Computed values

Q: What does HSE06+D3(BJ) give for V_O near the interface of amorphous Al2O3 deposited on monolayer WSe2 (layer: amorphous Al2O3, distance from interface 2: 2.1 Å, bonded atoms: 3 Al) (remark: one site in one model; one charge is only metastable; this method missed its lab check; includes rebonding)?
A: The vertical level above valence band of monolayer WSe2 (charge +1 to 0) is 1.40 eV, the relaxation energy after the vertical transition (charge +1 to 0) is 1.80 eV and the mass-weighted displacement ΔQ between the charge states (+1/0) is 5.7 amu^½ Å.